| Crystal | Case | Method | Remark | +2/+1 trap level above the valence band edge of 4H-SiC [eV] |
|---|---|---|---|---|
| La on Si's site near the interface of nitrided SiO2 on the polar faces of 4H-SiC | 2.9 Å inside 4H-SiC at interface 1 with nitrided SiO2 (Si face, (0001)) | TASK | one site in one model; a metastable level in HSE06 | 0.22 |